HSEsol gives Pb2TiCaO6 (space group No. 99) a computed band-gap energy of 1.62 eV.

WC predicts that NiPt2Hf3Si3 (space group No. 156) has a computed band-gap energy of 0.84 eV.

GGA-PBEsol predicts that Mo2CrRuN4 (space group P3m1) (P3m1 order with 4% unlike pairs) has an average volume per atom of 9.4 Å³ per atom.

GGA-PBEsol predicts that AgSe (space group No. 87) (+1.2% uniaxial strain along [001]) has a D(E) averaged from about 0.2 eV below to about 0.2 eV above EF of 0.324 states/eV per atom, a strain-induced change in total energy of 1.377 meV atom⁻¹ and a uniaxial normal stress (compression negative) of 1.436 GPa.

WC gives tetragonal platinum monosulfide (-0.75% biaxial strain in the (001) plane) a strain-induced change in total energy of 1.103 meV atom⁻¹ and a direction-averaged in-plane stress σip (positive for tension) of -1.194 GPa.

MACE-MPA-0 (machine-learned potential) gives MoV2TiO6 (space group No. 146) (remark: doubtful: it relaxed to a cell whose proportions differ from the given one's by over 8%) an average volume per atom of 11.3 Å³ per atom.

r²SCAN predicts that SnCd6SiNF (space group No. 216) (remark: doubtful) has a D(E) averaged from about 0.2 eV below to about 0.2 eV above EF of 0.298 states/eV per atom.

GGA-PBEsol predicts that zircon-type gadolinium vanadate (+0.75% biaxial strain in the (100) plane) (remark: doubtful) has a harmonic average of the effective mass of holes over crystal directions of 5.159 m₀.

rev-vdW-DF2 predicts that ordered SnSe1.5Te0.5 (space group No. 187) has a D(E) averaged from about 0.4 eV below to about 0.4 eV above EF of 0.475 states/eV per atom.

DFT-LDA gives cubic Al3Pu (remark: not the ground state) a bulk modulus B of 89 GPa.

PET-OMAD-S (machine-learned potential) predicts that Ge3Se2Te (space group P2/m) has an average volume per atom of 22.9 Å³ per atom.

GGA-PBEsol gives TiNi6Al (space group Pmm2) (on the lattice of TiCu6Al) a D(E) averaged from about 0.2 eV below to about 0.2 eV above EF of 1.015 states/eV per atom.

DFT-LDA predicts that C15 Co2Zr has a computed band-gap energy of 0.00 eV.

GGA-PBEsol predicts that ordered Sn0.25Ge0.75O (space group No. 166) has an average volume per atom of 14.5 Å³ per atom.

MACE-MPA-0 (machine-learned potential) predicts that CoMnF6 (space group No. 148) (remark: not the ground state) has an average volume per atom of 13.0 Å³ per atom.

PBEsol+DMFT predicts that InMnZr2 (space group No. 123) (at 7.5 GPa) has a largest paramagnetic-state d-shell local moment at long times of 2.938 Bohr magnetons and a largest instantaneous d-shell magnetic moment of 3.260 Bohr magnetons.

r²SCAN gives ordered Ga0.5Al0.5P (space group No. 156) an average volume per atom of 20.4 Å³ per atom.

PET-MAD-S 1.6 (machine-learned potential) predicts that Ti3TaC4 (space group No. 221) (on the lattice of Hf3TaC4) has a longitudinal sound velocity vl (polycrystalline) of 7.271 km/s, a transverse acoustic velocity vT in polycrystalline form of 4.590 km/s and a Debye temperature from elastic constants of 655.5 K.

GGA-PBEsol predicts that NiPt4RuSi4 (space group No. 38) has an average volume per atom of 14.1 Å³ per atom.

N12 gives HgCuAgGeTe4 (space group No. 5) (C2 order) (remark: doubtful: it includes the strain energy of another functional's geometry) a formation energy per atom of -0.02 eV/atom.

SevenNet-l3i5 (machine-learned potential) predicts that CdTiTeO6 (space group P-31c) has an average volume per atom of 12.9 Å³ per atom.

r²SCAN+D3(BJ)-ATM predicts that C8H26Al2N4 (space group No. 2) (-1% biaxial strain in the (001) plane) has a computed band-gap energy of 4.07 eV.

r²SCAN predicts that Zn3Ga3Si2TaO14 (space group No. 150) has a formation energy per atom of -2.29 eV/atom.

r²SCAN gives ordered Mg0.8Zn0.2S (space group No. 160) a me* of 0.27 m₀.